SmRhSn (P-62m), dilute Zn solute / r2SCAN (remark: it replaces Sn; with a chemical potential of -1.19 eV for the replaced atom) / heat of solution from its element: -0.41 eV
Ba$_{4}$Si$_{23}$ (Pm$\bar{3}$n), dilute Sn impurity / r2SCAN (remark: it replaces Ba; with a chemical potential of -1.37 eV for the replaced atom) / heat of solution from its element: -0.78 eV
SnCu$_{3}$ (P6$_{3}$/mmc), dilute Nb impurity / r2SCAN (remark: it replaces Cu; with a chemical potential of 0.0 eV for the replaced atom) / heat of solution from its element: 0.84 eV
V5Ge3 (I4/mcm), dilute Ga solute / r2SCAN (remark: it replaces Ge; with a chemical potential of -0.61 eV for the replaced atom) / heat of solution from its element: -0.58 eV
Mo2C (P-31m), dilute B solute on C's site / r2SCAN (remark: with a chemical potential of -0.34 eV for the replaced atom) / heat of solution from its element: -0.52 eV
alpha-MoSi$_{2}$, dilute Ru impurity / r2SCAN (remark: it replaces Mo; with a chemical potential of -1.41 eV for the replaced atom) / heat of solution from its element: -0.74 eV
hcp Re (P6$_{3}$/mmc), dilute Y impurity / r2SCAN (remark: it replaces Re) / heat of solution from its element: 2.67 eV / heat of solution at saturation: 3.35 eV / change of volume: 10.2 Å³ per solute atom / strongest binding with a neighbouring vacancy: 1.13 eV
Hf$_{5}$Ge$_{3}$ (P6$_{3}$/mcm), dilute W impurity / r2SCAN (remark: it replaces Hf; with a chemical potential of -0.51 eV for the replaced atom) / heat of solution from its element: 0.48 eV
hexagonal Mn3Ge (P63/mmc), dilute Ba solute / r2SCAN (remark: it replaces Mn; with a chemical potential of -0.05 eV for the replaced atom) / heat of solution from its element: 4.34 eV
Sn$_{2}$Cu$_{4}$Sr (I4/mcm), dilute Si impurity / r2SCAN (remark: it replaces Sn; with a chemical potential of -0.28 eV for the replaced atom) / heat of solution from its element: -0.17 eV
Ta$_{4}$C$_{3}$N (Pm$\bar{3}$m), dilute Rh impurity / r2SCAN (remark: it replaces Ta; with a chemical potential of -1.38 eV for the replaced atom) / heat of solution from its element: 1.78 eV
C49 HfSi$_{2}$ (Cmcm), dilute Cr impurity / r2SCAN (remark: it replaces Hf; with a chemical potential of -1.71 eV for the replaced atom) / heat of solution from its element: 0.75 eV
TiFe6Ge6 (P6/mmm), dilute B solute on Ge's site / r2SCAN (remark: with a chemical potential of 0.0 eV for the replaced atom) / heat of solution from its element: 1.09 eV
C49 ZrSi$_{2}$, dilute Sb impurity / r2SCAN (remark: it replaces Si; with a chemical potential of -0.01 eV for the replaced atom) / heat of solution from its element: 0.78 eV
AlNi$_{2}$Er$_{2}$ (Immm), dilute Sn impurity / r2SCAN (remark: it replaces Al; with a chemical potential of -1.07 eV for the replaced atom) / heat of solution from its element: -1.23 eV
η-AuSn4 (Ccce), dilute Rh solute / r2SCAN (remark: it replaces Au; with a chemical potential of -0.29 eV for the replaced atom) / heat of solution from its element: -1.56 eV
D022 TiAl3 (I4/mmm), dilute Au solute / r2SCAN (remark: it replaces Al; with a chemical potential of -0.31 eV for the replaced atom) / heat of solution from its element: -0.12 eV
alpha-Ta$_{2}$C (P$\bar{3}$m1), dilute P impurity / r2SCAN (remark: it replaces C; with a chemical potential of -2.09 eV for the replaced atom) / heat of solution from its element: -0.08 eV
Sc2Co21B6 (Fm-3m), dilute Au solute / r2SCAN (remark: it replaces Sc; with a chemical potential of -1.66 eV for the replaced atom) / heat of solution from its element: 0.58 eV
InAuYb (P$\bar{6}$2m), dilute Si impurity / r2SCAN (remark: it replaces Au; with a chemical potential of -1.16 eV for the replaced atom) / heat of solution from its element: -0.46 eV
AuSn2 (Pbca), dilute Mn solute / r2SCAN (remark: it replaces Au; with a chemical potential of -0.29 eV for the replaced atom) / heat of solution from its element: 0.43 eV
Tb$_{4}$Sb$_{3}$ (I$\bar{4}$3d), dilute Mg impurity / r²SCAN+rVV10 (remark: it replaces Sb; with a chemical potential of -2.51 eV for the replaced atom) / heat of solution from its element: 0.82 eV
Ir$_{2}$La$_{5}$ (C2/c), dilute Sc impurity / r2SCAN (remark: it replaces La; with a chemical potential of -0.07 eV for the replaced atom) / heat of solution from its element: -0.06 eV
Co$_{4}$LaCaB$_{4}$ (P4/mmm), dilute Al impurity / r2SCAN (remark: it replaces B; with a chemical potential of -0.79 eV for the replaced atom) / heat of solution from its element: 0.19 eV